Computed values

1. Si(001)–SiO2 interface model 3, Si atom (bonded to 3 O at 1.63 to 1.65 Å and 1 Si at 2.39 Å; 1.8 Å from the defect's centre; 0.1 Å into the amorphous SiO2 from the interface) at a Si vacancy (charge 0; 0.6 Å into the Si from the interface) in a stack: r²SCAN ΔSCF on HSE06 geometries (remark: atoms' shifts narrowly missed their lab check; one small model of the interface; includes a wider rearrangement of the stack; atoms move off their sites; the frozen core made Si's shifts 12% too large in test molecules; includes this model's interface dipole) ΔE_B(Si 2p) referenced to the mean E_B inside the Si without the defect 3.04 eV